First-principles data

monoclinic HfO2 with a fluorinated (001) face carrying bridging fluorine at an areal density of 7.6 nm⁻², Hf atom (bonded to 4 N, and to O and F of the surface) of intact adsorbed Hf(NMe2)4, surface concentration Γ = 0.95 nm⁻² by r2SCAN on r2SCAN+rVV10 geometries (remark: one of several forms of this termination; the surface is metastable, as it has a lower form) => net Bader charge of the hafnium atom in the ground state 2.46 e, Bader charge on Hf in the core-hole state, including the charge of the hole 2.49 e, Bader electrons gained by the adsorbate upon core-hole creation (overestimates the charge transfer) 0.24